crystal & case & functional & remark & result \\
\hline
C on Ga's site with added H near the interface of Al2O3 on cation-terminated In0.5Ga0.5As(001) & 2.9 Å inside In0.5Ga0.5As from interface 1, the cation-terminated top In0.5Ga0.5As (001) surface capped by Al2O3 & HISS & one site in one model; the defect moves or rebonds away from this site; not checked against measurements & detachment energy of hydrogen as a free atom, with the charge state staying at +2 3.67 eV \\
alpha-phase Al2O3 with a clean exposed (1-102) plane & ordered monolayer of the carboxylic acid C7H6O2 (R-COOH → RCOO* + H*, R = phenyl, H* on a surface anion), 4.11 molecules/nm², 2 per cell & optB88-vdW on rev-vdW-DF2 geometries & this kind of calculation missed its lab check; such changes were mostly too negative & work function change upon coating (vacuum level shift, no band bending) -2.01 eV \\
V at the coincidence interface of Mo(110) with bcc Ta(110) & one solute atom per 0.63 nm², matched at 9:8 surface cells, rotated by 19.5°, Ta strained by 1.1% and 1.1% & r2SCAN & this method missed its lab check; an idealized interface, with no sites tried inside the Ta; an atom of the conductor has entered the other material & change in Griffith work of interfacial separation per solute atom (Rice-Wang, negative if embrittling), solute on the tantalum fracture surface 0.99 eV; segregation-induced change in ideal work of fracture per unit area, solute ending up on the Ta fracture surface 0.25 J m-2 \\
N2H4 adsorbed on bare Cu(100) & coverage 0.99 per nm², intact & r2SCAN+rVV10 & - & total Bader charge summed over the adsorbate atoms, net of nuclear charge 0.10 e; ΔWF on adsorption -1.32 eV \\
α-cristobalite SiO2(101) with 4.9 single silanols per nm² & band of the Si-O stretch of OH bonded to Si (mixed with the bend of OH bonded to Si; the lower in wavenumber of 2 such; one mode per cell) at the reacting site after the step O-MoCl4* + BEt3 → O-MoEtCl3* + BEt2Cl (earlier: MoCl5 binds at O-H and loses Cl as HCl), 1.6 nm² cell & r2SCAN+rVV10 & such values missed their lab check in r2SCAN+rVV10; the product may have lower forms & harm. freq. 897 cm^-1 \\
a-SiCN:H with 21 at.% H (modeled as Si46N32C26H28) & reaction Si-H + H2 → Si-H + H2 of one molecule with one Si-H bond, one 1.46 Å Si–H bond chosen for a low-energy product, attacked Si bonded to 1 H + 2 N + 1 C, leaving H bonded to 1 Si & rev-vdW-DF2 on r2SCAN+rVV10 geometries & the same calculation in r2SCAN+rVV10 missed its lab check on reaction energies; the glass is a bond-switching model; this glass's gap and easiest reactions may be those of defects; an exchange, so it measures only a rearrangement of the glass & energy of reaction (referenced to the free gas and pristine glass, with the byproduct desorbed to the gas phase, negative when favorable) 0.00 eV \\
gas-phase oxidative addition of CH4 to CuI to form CuH(CH3)I & - & transition-state theory with Eckart tunneling on CCSD(T)//ωB97X-D3(BJ) & the same calculation in ωB97M-V missed its lab check on rates; a large T1 diagnostic; needs a change of spin, so may be far slower; may be far slower at low pressure; a path in another spin may be far faster; its basis overbinds saddles with such heavy atoms, so the barrier is probably too low & log10 k (k in cm³ molecule⁻¹ s⁻¹, 100 °C, triplet path, high-pressure limit) -60.2; log10 k (k in cm³ molecule⁻¹ s⁻¹, 200 °C, triplet path, high-pressure limit) -49.7; log10 k (k in cm³ molecule⁻¹ s⁻¹, 300 °C, triplet path, high-pressure limit) -42.8; log10 k (k in cm³ molecule⁻¹ s⁻¹, 400 °C, triplet path, high-pressure limit) -37.9 \\
indium zinc oxide (amorphous, 2 In per 1 Zn) & O atom (neighbours In at 2.07 Å (which has 4 O), In at 2.15 Å (6 O), In at 2.24 Å (6 O), In at 2.30 Å (6 O)), sample 3, generated by quenching, no defect introduced, smeared by 1 eV, energy axis anchored to the peak position measured for ZnO & r2SCAN with half a core hole & not checked against measurements; a learned potential made the glass & oxygen K-edge photoabsorption cross section at peak 1 of 3 1.43 Mb; O K-edge XAS peak cross-section (peak 2 of 3) 0.79 Mb; O K-edge absorption cross section at the 3rd of 3 peaks 0.70 Mb \\
clean (110)-oriented InP surface & surface In atom (bonded to 3 P, and to 2 F of the adsorbate; 2.4 Å below the adsorbate-free surface's top heavy atom) beside reacted ClF3 (split into Cl (on In and P), 2 × F (on In) and F (on P)), adsorbed at an areal density of 0.68/nm² & PBEsol ΔSCF on r2SCAN+rVV10 geometries & its lab check passed, but had no case like this; its calibration, in a metal, may not carry over; other products may be lower & In 3d5/2 binding energy (referenced to the vacuum level of the adsorbate-free surface, calibrated to one measured line) 449.26 eV \\
SiGe (F-43m) with Be on 3.12% of the Ge sites (7.3×10²⁰ cm⁻³) & ordered alloy, periodic array of neutral dopants, at the undoped r2SCAN lattice, no spin-orbit coupling & r2SCAN & not checked against measurements & E_F depth below E_V (undoped host in the RBA, same hole density p) 0.451 eV; g(E_F) of the undoped host in the rigid-band model at equal hole concentration 5.5e+21 per eV per cm³ \\
a-In–Ga–Zn–O with cation ratio In:Ga:Zn = 3:1:1 & O atom (bonded to 3 In; 3.76 Å from the defect) at interstitial H (charge -1; as H on metal; nearest metals Zn at 1.6 Å, Ga at 1.8 Å, In at 3.1 Å, In at 3.3 Å and In at 3.3 Å) & HSE06 on r2SCAN geometries & such values missed their lab check; a learned potential made the glass; usually not the lowest form at this charge & ¹⁷O quadrupolar coupling constant C_Q 6.05 MHz \\
rutile SnO2 & Cr at the Sn position, charge -1, spin 3/2, about D2h symmetry, nucleus: Sn with 6 O at 2.03 to 2.09 Å, 3.68 Å from the atom with the most spin, mean of 4 alike & HSE06 & - & ∫(ρ↑ − ρ↓) dV over the atom's Voronoi cell 0.002 electrons; atomic s spin population ρ_s (PAW sphere) 0.001 electrons; p contribution to the site's PAW-sphere spin magnetisation 0.001 electrons \\